DFT results

Ca-doped zincblende GaN (12.5% cation substitution) with charge-compensating vacancies on 4.17% of the N sites, stress-free, one quasi-random Ga42Ca6N46 cell; r2SCAN (remark: not checked against measurements); ΔE relative to wurtzite 38.7 meV per formula unit